First-principles data

crystal & space group & case & theory & remark & formation energy [eV] \\
\hline
Ag$_2$GeTe$_3$ & Cm & neutral silver-on-germanium antisite defect (Ag$_{\mathrm{Ge}}$), 30-atom cell, μ$_i$ = μ$_i$(pure element) & HSE06 & doubtful: it includes the strain energy of another functional's geometry & 1.13 \\